Formula  Space group  Theory  Result
PdCu5Zn2  Pbam  r2SCAN  mean net atomic charge of Pd from Bader analysis -0.52 e; mean net atomic charge of Cu from Bader analysis -0.02 e; mean net atomic charge of Zn from Bader analysis 0.31 e
TiCuSb  I4/mmm  r2SCAN  DOS(EF) (with SOC) 0.51 per eV per atom
GeTeSe  P1  r2SCAN+rVV10  hole effective mass along [100] 0.31 m_e; effective hole mass 19° away from the [011] direction 4.1 m_e; effective hole mass 14° away from the [01−1] direction 7.5 m_e
LaInGe  P3m1  r2SCAN  reflectance at 450 nm 51 %; reflectance at 550 nm 49 %; reflectance at 633 nm 47 %; reflectance at 650 nm 47 %
Cs2KBO3  C2  r2SCAN with spin–orbit coupling  spin splitting ΔEVB 0.00 meV; energy separation of the spin-split conduction bands 0.00 meV
UCo3B2  P6/mmm  r2SCAN  unscreened Drude plasma frequency ħω_p 3.68 eV; minimum unscreened plasma energy over polarizations 2.32 eV; lowest volume plasmon energy Ep 14.74 eV; αs (opaque sample) 40 %; T_vis of a 10 nm film 17 %; hyperbolic bandwidth 0.00 eV
La3AlGe2  Pnma  r2SCAN  closest Al–Ge contact distance 2.56 Å; closest La–Ge contact distance 3.14 Å
C12H9MnO3S  P2_1/m  r2SCAN with spin–orbit coupling  spin splitting ΔEVB 0.00 meV; coefficient α of the SOC-induced valence-band spin splitting 0.00 eV Å; energy separation of the spin-split conduction bands 0.00 meV; spin-splitting strength α in the conduction band 0.00 eV Å
IrCu2Zn8  Immm  r2SCAN  mean Ir Bader volume 20.1 Å³; mean Cu Bader volume 13.5 Å³; mean Zn Bader volume 12.9 Å³
LaCo4Ga  P-6m2  r2SCAN  unscreened Drude plasma frequency ħω_p 3.93 eV; minimum unscreened plasma energy over polarizations 3.37 eV; lowest volume plasmon energy Ep 13.77 eV; Q_LSP (−ε′/ε″) at 633 nm 0.28; αs (opaque sample) 37 %; T_vis of a 10 nm film 26 %
EuGa2Al2  I4/mmm  r2SCAN  ratio of absorption cross-section to particle volume for a small sphere suspended in water at wavelengths of 400 to 700 nm 10 μm²/μm³; ratio of absorption cross-section to particle volume for a small sphere suspended in water at wavelengths of 700 to 1350 nm 5.4 μm²/μm³
C2H24Co2N22O8  P-1  r2SCAN+rVV10  energy above the hull (EAH) 255 meV per atom; atomization energy per atom 3.92 eV atom⁻¹; crystallographic density Dx 2.06 g/cm^3